NH3(ad) → NH2(ad) + H(ad) on Cp/Ir(111) (Cp precoverage 1.9 × 10¹⁴ cm⁻²), 1.61 nm² surface supercell
functional: harmonic transition-state theory on rev-vdW-DF2
remark: this method missed its lab check on clean surfaces' barriers; the layer has a lower arrangement that the search missed; any barrier to entering the layer is left out
log10 of the reaction probability per collision from the gas (300 °C, if the layer doesn't block it): -3.7